Calculated properties

Calculations on ordered Hf0.5Zr0.5S2 (P-3m1, trigonal) (-0.8% [1-100] uniaxial strain) with PBE+D3(BJ) (remark: without LO-TO splitting) yield a highest zone-center phonon of 348 cm-1.